{"formula": "niobium nitride (NbN)", "case": "(10-10) film, ca. 10 Å thick", "xc": "RPBE", "theoretical band gap [eV]": 0.00}
{"formula": "PtSi2C2Sn", "sg": "Imm2", "case": "(010)-oriented surface, 4.8 Å thin film", "xc": "DFT (PBE)", "theoretical band gap [eV]": 0.00}